Computed values

Tl3PaS4 (Cmmm) was studied in r2SCAN + SOC, where its valence-band spin splitting equals 0.00 meV, its VB spin-splitting coefficient α equals 0.00 eV Å, its conduction-band spin splitting equals 0.00 meV and its spin-splitting strength α in the conduction band equals 0.00 eV Å.
Within r2SCAN + SOC, C3H6AuIN2S (P21/c) is found to have a valence-band spin splitting of 0.00 meV, a VB spin-splitting coefficient α of 0.00 eV Å, a conduction-band spin splitting of 0.00 meV and a spin-splitting strength α in the conduction band of 0.00 eV Å.
KSO2Br (Pmmn, #59) was studied in r2SCAN + SOC, where its valence-band spin splitting equals 0.00 meV, its VB spin-splitting coefficient α equals 0.00 eV Å, its conduction-band spin splitting equals 0.00 meV and its spin-splitting strength α in the conduction band equals 0.00 eV Å.
Within r2SCAN + SOC, Cs3ScBi2 (Ibam, #72) is found to have a valence-band spin splitting of 0.00 meV, a VB spin-splitting coefficient α of 0.00 eV Å, a conduction-band spin splitting of 0.00 meV and a spin-splitting strength α in the conduction band of 0.00 eV Å.